With a mean-field microkinetic model on optB88-vdW//rev-vdW-DF2 (worse than guessing on published processes), we obtain for the Nb(N(CH₃)₂)5/purge/SiCl₄/purge/H₂/purge thermal ALD process for NbSi₂ on NbSi₂(101̄2) (Si termination) (doses: 10 Pa for 2 s then 100 Pa for 10 s then 100 Pa for 10 s, with 5 s purges) (remark: this model missed its lab check; growth from the precursor alone may be false; the model has no sink for the precursor's carbon, so any that stays limits growth; some by-products' volatility is assumed; saturation is unsure, as dense layers rebuild the surface; no growth of NbSi2, with solid C favoured; that may be false, as this functional puts deposition too far uphill) a net growth per cycle of niobium at a deposition temperature of 300 °C of 0.067 atoms/nm² and a net growth per cycle of silicon at a deposition temperature of 300 °C of 0.13 atoms/nm².